We ran DFT (r2SCAN) on the GeSc2Te4(100) surface in No. 119 (thickness t = 8.8 Å) and found that its ionization potential is 4.85 eV.

We ran hybrid DFT (HSE06) on the (11-20) surface of FrZnBi in P-6m2 (9.4 Å film) and found that its ionization potential is 3.64 eV.

When the (010) face of rubidium strontium tin selenide Rb2SrSn2Se4 in No. 12 (thickness t = 4.2 Å) is calculated with DFT (PBEsol), the ionization potential is 4.51 eV.

When the (11-20) surface of MgHg3Te4 in R3m (9.2 Å film) is calculated with HSEsol, the ionization potential is 5.60 eV.

When the (11-20) face of CdSnO3 (cadmium metastannate) in No. 161 (thickness t = 8.3 Å) is calculated with PBEsol+D3, the ionization potential is 6.36 eV.

When the (10-11) surface of KSnF3 in R-3 (21.4 Å film) is calculated with hybrid DFT (HSE06), the ionization potential is 5.72 eV.

We ran BEEF-vdW on the point defect P_{Sb} (6-fold site) in a sheet of Bi2Sb2S3Se3 (1 out of 12) (remark: doubtful) and found that its ionization potential is 5.76 eV.

When the (10-10) face of rubidium manganese mercury chloride Rb2MnHgCl6 in No. 148 (thickness t = 8.4 Å) is calculated with DFT (PBEsol) (remark: not the ground state), the ionization potential is 4.97 eV.

We ran r2SCAN+D3(BJ) on a two-dimensional crystal of tantalum molybdenum rhenium selenide TaMoReSe6 in No. 8 (2 monolayers) (remark: doubtful) and found that its ionization potential is 5.11 eV.

When the (010) face of CsBF4 (cesium fluoroborate) in No. 62 (thickness t = 8.7 Å) is calculated with hybrid DFT (HSE06), the ionization potential is 9.92 eV.

When the (100) face of hafnium titanium sulfide HfTiS4 in No. 4 (thickness t = 11.6 Å) is calculated with DFT-LDA, the ionization potential is 6.24 eV.

We ran HISS on the SnGeSeTe(010) surface in No. 160 (thickness t = 8.3 Å) and found that its ionization potential is 5.07 eV.

When the (100) face of yttrium scandium nitride YSc2N3 in No. 129 (thickness t = 9.8 Å) is calculated with DFT-LDA, the ionization potential is 3.13 eV.

We ran DFT (PBEsol) on the In3PAs2(100) surface in No. 44 (thickness t = 8.5 Å) and found that its ionization potential is 5.02 eV.

We ran DFT (r2SCAN) on the ScSeS(001) surface in No. 12 (thickness t = 15.1 Å) and found that its ionization potential is 5.37 eV.

When the (010) surface of LiSnBr3 in P21/m (8.6 Å film) is calculated with MS2, the ionization potential is 6.31 eV.

We ran sX-LDA on the In2BP3(100) surface in No. 119 (thickness t = 3.7 Å) and found that its ionization potential is 4.98 eV.

We ran vdW-DF3-opt2 on a two-dimensional crystal of InSiTeS2 and found that its ionization potential is 6.00 eV.

When the (010) face of calcium manganese fluoride CaMnF6 in No. 12 (thickness t = 5.7 Å) is calculated with r2SCAN+rVV10, the ionization potential is 8.59 eV.

When the (001) face of potassium arsenide KAs in No. 19 (thickness t = 17.3 Å) is calculated with HISS, the ionization potential is 2.32 eV.

When the (110) surface of PdAg2F5 in C2/c (9.6 Å film) is calculated with BLYP, the ionization potential is 5.40 eV.

When the Hg2Cd3S3Se2(100) surface in No. 5 (thickness t = 18.8 Å) is calculated with r2SCAN+rVV10, the ionization potential is 6.09 eV.

When the Be2SrPAs(100) surface in No. 107 (thickness t = 7.4 Å) is calculated with DFT-LDA (remark: doubtful: the cells may differ in a second way, such as a distortion that only some of them made, so their differences needn't come from the stated change), the ionization potential is 4.57 eV.

When the (101) surface of BaZnSe2 in P42/m (12.8 Å film) is calculated with DFT-LDA, the ionization potential is 5.20 eV.